Calculated properties

r²SCAN+rVV10 predicts that lone Ni adatom on a suspended 1H-MoS2 sheet, one layer thick, with a 21.8° tilt boundary of pentagons and heptagons with Mo-Mo bonds (where it lands) (remark: this method missed its lab check) has a distance of the atom from the monolayer mid-plane of 1.09 Å.

transition-state theory on r²SCAN+rVV10 gives methoxo(methyl)bis(methylcyclopentadienyl)hafnium adsorbed on AlN(0001), with NH2 on three in four of the top Al atoms and NH3 on the rest (1.00 nm² cell, gas at 10 Pa) (remark: not checked against measurements; the polar slab has an unscreened field) a log10 θeq of the intact molecule at 250 °C, neglecting reactions of -7.1.

r²SCAN predicts that an O vacancy filled by one H in amorphous In-Ga-Zn oxide, In:Ga:Zn atomic ratio 1:3:6 (charge 0, with H bonded to Ga at 1.64 Å, Zn at 1.78 Å, and 2.44 Å from the nearest O) (remark: a learned potential made the glass) has a q_Bader(H) of -0.43 e.

PBE0-D3(BJ)//ωB97X-D3(BJ) gives the gas-phase dissociative ionization e⁻ + Zn(OH)(iPr-amd) → Zn(iPr-amd)⁺ + OH + 2 e⁻ (iPr-amd: N,N'-diisopropylacetamidinato) (remark: not checked against measurements) a reaction threshold energy from thermochemistry at 0 K of 10.50 eV.